DFT results

## CdNi2Br6 (P-31m)
SCAN results
remark: doubtful: it includes the strain energy of another functional's geometry
formation energy per atom: -1.0 eV per atom

## Sr2Ag2MnO2Se2 (I4/mmm)
PBEsol results
formation energy per atom: -1.5 eV per atom

## PtPdSi2 (R3m)
TM results
formation energy per atom: -0.4 eV per atom

## Y2CBrCl (P1)
PET-OMAD-S+D3(BJ) (machine-learned potential) results
formation energy per atom: -1.6 eV per atom

## SrCu2GeS4 (I-42m)
PBEsol results
formation energy per atom: -0.8 eV per atom

## KIrTe2 (R-3m)
RPA@r²SCAN results
formation energy per atom: -0.6 eV per atom

## Ag2Cu3In5 (P3m1)
r2SCAN results
remark: doubtful: it includes the strain energy of another functional's geometry
formation energy per atom: 0.1 eV per atom

## Lu3ZrAs4 (Cmmm)
r2SCAN results
formation energy per atom: -1.6 eV per atom

## TiNi5Cu10 (Cmmm)
MACE-MPA-0 (machine-learned potential) results
formation energy per atom: 0.0 eV per atom

## AgGaP2SeS5 (P1)
LDA results
remark: doubtful: it includes the strain energy of another functional's geometry
formation energy per atom: -0.4 eV per atom

## IrCu4Al2 (R-3m)
HSE06 results
formation energy per atom: -0.2 eV per atom

## Cr2Zn2CoNi (Amm2)
PBEsol results
formation energy per atom: 0.0 eV per atom